{"compound": "tetragonal Li3HgCd2Sb3", "space_group": "I-4m2, no. 119", "system": "temperature: 600", "method": "self-consistent phonons (a learned potential corrected by r²SCAN, on DFT's structure as the potential relaxed it when warm)", "static frequency of the softest supercell mode at 600 K from SCPH with an r2SCAN-corrected MLIP [cm^-1]": 15, "static frequency of the softest cell-doubling mode at 600 K (SCPH, r2SCAN-corrected potential) [cm^-1]": 23, "static-limit frequency of the softest q = 0 optical phonon at 600 K from SCPH with a machine-learned force field corrected to r²SCAN [cm^-1]": 29, "static frequency of the lowest zone-center optical phonon, if polar, at 600 K (SCPH, r2SCAN-corrected potential) [cm^-1]": 29, "anharmonicity score σ^A at 600 K from SCPH using an r2SCAN-corrected MLIP": 0.47, "V(600 K) from SCPH with an ML potential corrected to r²SCAN [Å3/atom]": 25.83}